{"compound": "Na2O", "space_group": "Pnma", "method": "HSE06 hybrid DFT", "theoretical direct band gap [eV]": 2.47}
{"compound": "Cu2TiCl6", "space_group": "R-3", "method": "HSE06 hybrid DFT", "theoretical direct band gap [eV]": 2.10, "mass per unit volume [g/cm³]": 2.71, "formation energy ΔEcp relative to the most competing phases [meV atom⁻¹]": 45}
{"compound": "Bi3Te3Cl2F", "space_group": "P31m", "method": "HSE06 hybrid DFT", "theoretical direct band gap [eV]": 1.94, "theoretical fundamental gap including spin–orbit effects [eV]": 0.95}
{"compound": "monoclinic YPaBr8", "space_group": "P2/c, no. 13", "method": "HSE06 hybrid DFT", "theoretical direct band gap [eV]": 3.38}